{"formula": "α-cristobalite SiO2(101) with 4.9 NH2 per nm²", "case": "reaction N-H* + Si2Cl6 → N-Si(SiCl3)Cl2* + HCl (first ligand exchange; SiCl3 = trichlorosilyl), 1.63 nm² cell", "xc": "RPBE//r²SCAN+rVV10", "remark": "not checked against measurements; the surface is metastable, as it has a lower form", "ΔE_ads before reaction (negative if bound) [eV]": 0.75, "energy of reaction between isolated reactants and isolated products [eV]": 0.85, "energy of the separated products relative to the separated reactants, at the best site found [eV]": 0.63, "reaction energy from separated reactants to adsorbed products, before desorption [eV]": 0.91, "E_des of the gaseous product [eV]": -0.06}
{"formula": "otherwise H-covered Si(001)-2×1", "case": "reaction GeCl4(g) → GeCl3* + Cl* (dissociative adsorption) at the two atoms of one dimer (bare Si and bare Si), 2.36 nm² cell", "xc": "RPBE//r²SCAN+rVV10", "remark": "not checked against measurements", "ΔE_ads before reaction (negative if bound) [eV]": 0.29, "reaction energy ΔE, separated reactants → product [eV]": -2.17}